ordered Ga₀.₅Al₀.₅SiAs (space group P3m1, trigonal) was studied in DFT-HSE06, where its complexity factor of the electrons in HSE06 equals 14.3, its electron mass in HSE06, in the lightest direction equals 0.25 mₑ, its electron mass in HSE06, in the heaviest direction equals 6.83 mₑ, its least vertical distance from the electrons' band to the next, near its edge, in HSE06 equals 0.38 eV, its assured complexity factor of the electrons in HSE06 equals 14.3 and its assured density-of-states mass of the electrons in HSE06 equals 2.19 mₑ.

Within HSE06+D3, BaSnS₃ (space group Pnma, orthorhombic) is found to have a net magnetic moment of 0.00 μB per atom.

Within r²SCAN+rVV10, ScSbSe3 (space group Pnma) is found to have a density of 5.03 g/cm³ and a cohesive energy of 4.14 eV/atom.

Li5Cu(PO4)2 (space group P21/m) was studied in r²SCAN+U, where its formation energy equals -2.44 eV per atom.

Fe₈Co₃Ga (space group P4/mmm, tetragonal) was studied in DFT-r2SCAN, where its shear modulus equals 95 GPa and its Young's modulus equals 244 GPa.

Within Boltzmann equation in r²SCAN+U, La₂Ni₂O₅ (space group C2/c, monoclinic) (remark: without scattering by spins) is found to have a ratio of the best direction's lattice thermal conductivity to the worst's at 300 K by the Boltzmann equation in r2SCAN+U of 1.39, a lattice thermal conductivity in its worst direction at 300 K by the Boltzmann equation in r2SCAN+U of 2.44 W/(m K) and a mean lattice thermal conductivity in r2SCAN+U at 300 K of 2.94 W/(m K).

Within Boltzmann equation in PET-MAD, on a structure that the potential relaxed and DFT didn't, YWN₃ (space group Pbca, orthorhombic) (temperature: 300) is found to have a share of the lattice thermal conductivity that is tunnelling between modes at 300 K by the Boltzmann equation in a learned potential of 13.00 %, a share of the heat-carrying phonons' scattering that is by four-phonon collisions at 300 K by the Boltzmann equation in a learned potential of 5.4 %, a free path beyond which half of the heat is carried at 300 K by the Boltzmann equation in a learned potential of 31.8 nm, a lattice thermal conductivity along a at 300 K by the Boltzmann equation in a learned potential of 1.84 W/(m K), a lattice thermal conductivity along b at 300 K by the Boltzmann equation in a learned potential of 2.27 W/(m K) and a lattice thermal conductivity along c at 300 K by the Boltzmann equation in a learned potential of 5.86 W/(m K).

Within DFT-HSE06, CuFeSeS (space group Pmm2, orthorhombic) is found to have a computed band gap of 1.27 eV.

Within an independent-particle absorption spectrum (r²SCAN, shifted to HSE06's gap), Lu2ZnS4 (space group P63mc) (gap: HSE06, wavelength: 400, thickness: 500) is found to have a computed height of the onset of absorption above the band gap of 1.20 eV, a refractive index at 400 nm of 2.73 and a birefringence at 400 nm of 0.037.

Within Boltzmann equation in the hybrid HSE06, K₂CuV₂O₇ (space group P4̄2₁m, tetragonal) (temperature: 300) is found to have a mean width of the phonons, as a share of their frequency, at 300 K by the Boltzmann equation in HSE06 of 9.29 %.

Within optB86b-vdW, rhenium diboride (ReB₂) (space group R3̄m, rhombohedral) is found to have a formation energy of -0.35 eV per atom.

Within DFT-r2SCAN, Be15AlC8 (space group F-43m) (spin-orbit: if heavy) is found to have a phonon-limited resistivity at 300 K along the best direction in r2SCAN, with any correction for spin-orbit coupling of 5.65 μΩ cm, a ratio of the highest to the lowest resistivity by direction in r2SCAN, with any correction for spin-orbit coupling of 1.00, a phonon-limited resistivity at 77 K by Ziman's formula in r2SCAN, with any correction for spin-orbit coupling of 0.09 μΩ cm, a rise of the phonon-limited resistivity with temperature at 300 K of 0.747 % per K, a Drude lifetime of the electrons at 300 K in r2SCAN, with any correction for spin-orbit coupling of 46.1 fs and a plasma energy in r2SCAN, with any correction for spin-orbit coupling of 4.33 eV.

AgCu₂TaSe₄ (001) (space group P4̄2m, tetragonal) was studied in DFT-r2SCAN (remark: may be polar), where its surface energy equals 0.55 J/m².

MgSi₁₆O₃₂ (space group P2/m, monoclinic) was studied in DFT-r2SCAN, where its formation energy equals -2.91 eV per atom.

BiSn3Te2 (space group P-3m1) was studied in r²SCAN+rVV10, where its ratio of the second-greatest to the greatest of the three principal plasma energies equals 1, its share of sunlight that a flat surface absorbs equals 34 %, its transmittance of daylight through a film 10 nm thick equals 20 %, its plasmonic quality −ε1/ε2 at 633 nm equals 0.50, its reflectance at 633 nm equals 68 % and its contrast of the reflectance between polarisations at 633 nm equals 5 points.

The (100) surface of WO3 (space group P21) was studied in DFT-r2SCAN, where its surface energy equals 0.49 J/m².

FeS2O6 (space group P-1) was studied in r²SCAN+U, where its formation energy equals -1.44 eV per atom.

Within Meep, on r²SCAN, TaAsP (space group C2/m, monoclinic) is found to have a wire-grid extinction ratio at 365 nm of 61.8 dB and a wire-grid transmittance at 365 nm of 58 %.

Within TASK, HfZr2N4 (space group Fd-3m) is found to have a computed excess of the least direct gap over the band gap in TASK of 0.15 eV.

Within DFT-HSE06, YAuO₂ (space group P2/c, monoclinic) (wavelength: 193) is found to have a refractive index at 193 nm on HSE06's bands of 2.26 and a birefringence at 193 nm on HSE06's bands of 0.491.

Within r²SCANh, Ca₂Mg₃WC₄ (space group P3̄m1, trigonal) is found to have a computed least direct gap of 1.29 eV and a density of 4.32 g/cm³.

Within DFT-r2SCAN, ScHf₂N₃ (space group I4/mmm, tetragonal) is found to have a density of 10.70 g/cm³, an energy above competing phases of 6 meV/atom, a cohesive energy of 7.23 eV/atom and a states at Fermi level of 0.23 per eV per atom.

theta-CuGa₂ was studied in DFT-r2SCAN, where its formation energy equals -0.08 eV per atom.

Hf3NbB2BiS (space group P3m1) was studied in DFT-r2SCAN, where its volume equals 17.0 Å³ per atom.

Within r²SCAN+rVV10, CuHgCdAlTe₄ (space group I4̄, tetragonal) is found to have a formation energy of -0.36 eV per atom.

Within DFT-r2SCAN, Cs₃Al₃OSe₄S (space group P1̄, triclinic) is found to have a volume of 32.7 Å³ per atom.

Bi₂Mg₆Al₃SbTe₆ (space group P31m, trigonal) (start: r²SCAN, carriers: holes) was studied in G0W0 from r²SCAN, with spin-orbit coupling where it matters, at 300 K, where its density-of-states mass of the holes by G0W0 equals 0.54 mₑ.

ordered RbCuSe₀.₅S₀.₅ (space group P6̄m2, hexagonal) was studied in r²SCAN+rVV10 with independent particles and HSE06's gap, where its spread of the onset of absorption between polarisations equals 2.42 eV, its electronic permittivity by independent particles equals 5.50, its limiting solar efficiency of a film 500 nm thick equals 31.1 % and its absorption coefficient at 589 nm equals 4.68 per μm.

Within Boltzmann equation in r²SCAN, wurtzite beryllium selenide (temperature: 300) is found to have a mean lattice thermal conductivity in r2SCAN at 300 K of 81.1 W/(m K), a lattice thermal conductivity in its worst direction at 300 K by the Boltzmann equation in r2SCAN of 80.32 W/(m K), a ratio of the best direction's lattice thermal conductivity to the worst's at 300 K by the Boltzmann equation in r2SCAN of 1.02, a mean width of the phonons, as a share of their frequency, at 300 K by the Boltzmann equation in r2SCAN of 0.21 % and a share of the lattice thermal conductivity that is tunnelling between modes at 300 K by the Boltzmann equation in r2SCAN of 0.03 %.

Cs2Hg3NiO6 (space group R-3) (temperature: 300) was studied in Boltzmann equation in PET-MAD, on a structure that the potential relaxed and DFT didn't, where its mean lattice thermal conductivity at 300 K by the Boltzmann equation in a learned potential equals 1.55 W/(m K), its lattice thermal conductivity in its best direction at 300 K by the Boltzmann equation in a learned potential equals 2.33 W/(m K), its lattice thermal conductivity in its worst direction at 300 K by the Boltzmann equation in a learned potential equals 1.16 W/(m K), its ratio of the best direction's lattice thermal conductivity to the worst's at 300 K by the Boltzmann equation in a learned potential equals 2.01, its mean lattice thermal conductivity with one isotope of each element at 300 K by the Boltzmann equation in a learned potential equals 1.55 W/(m K) and its mean width of the phonons, as a share of their frequency, at 300 K by the Boltzmann equation in a learned potential equals 2.59 %.

Within DFT-HSE06, WS₄ (space group Ibam, orthorhombic) is found to have a computed band gap of 0.00 eV.

CdInPSe (space group R3m, rhombohedral) was studied in DFT-r2SCAN, where its shear modulus equals 24 GPa and its Young's modulus equals 64 GPa.